Computed values

DFT (PBEsol) run on Ba2BiTaO6 [No. 12] finished: minimum nearest-neighbour distance for Bi = 2.337 Å
PBE+D3(BJ) run on alpha-BiI, C2/m starting geometry (form 2) finished: minimum nearest-neighbour distance for Bi = 3.038 Å
PBE+D3(BJ) run on HgBiO2 [C2/m] finished: minimum nearest-neighbour distance for Bi = 2.212 Å